gas-phase silylation NbH3Cp2 + Si2H6 → NbH2(SiH3)Cp2 + SiH4 / ωB97X-D3(BJ) / activation entropy at 298 K and 1 bar (from separated reactants, singlet path) -169.0 J/(mol K) / zero-point contribution to the activation enthalpy (from separated reactants, singlet path) 10.7 kJ/mol
gas-phase reaction between SiCl(CH3)3 and SiF2 yielding the insertion product CH3Si(CH3)2SiClF2 / ωB97X-D3(BJ) / activation entropy at 298 K and 1 bar (from separated reactants, singlet path) -171.5 J/(mol K) / zero-point contribution to the activation enthalpy (from separated reactants, singlet path) 4.7 kJ/mol